Calculated properties

Formula	Space group	Functional	Formation energy [eV/atom]
tetragonal AuGaTe₂	I4̄2d, tetragonal	r2SCAN meta-GGA	-0.27